COS/m-HfO₂(1̄11) adsorption system, fluorinated surface with 18.3 fluorine atoms/nm², coverage 0.76 × 10¹⁴ cm⁻², molecular state | ωB97M-V//r2SCAN+rVV10 (remark: not checked against measurements; the surface is metastable, as it has a lower form; a bond of the surface opens) | adsorption energy E_ads (negative = exothermic): -0.44 eV
Hf(NEt2)4 adsorbed on dried amorphous SiO2, with strained, exposed Si and 1.4 free OH per nm², coverage 0.34 × 10¹⁴ cm⁻², molecular state | RPBE-D3//r2SCAN+rVV10 (remark: the same calculation in r2SCAN+rVV10 missed its lab check; one small patch, and a learned potential made the glass; the surface is metastable, as it has a lower form; at best metastable, as a reacted form is lower in r2SCAN+rVV10) | adsorption energy E_ads (negative = exothermic): -1.30 eV